Computed values

PBE+D3(BJ) gives monoclinic Mg5ZnO6 (Cm) a theoretical band gap of 2.8 eV.

AM05 gives rhombohedral RuWN2 (R-3m) a theoretical band gap of 0.0 eV.

PBEsol gives tetragonal LuYAl2O6 (P4/mmm) (at the lattice parameters of LaYAl2O6) a theoretical band gap of 2.8 eV.

PBE+D3(BJ) gives monoclinic ScTaAs2I2 (Pm) (at 1 gigapascals) a theoretical band gap of 0.4 eV.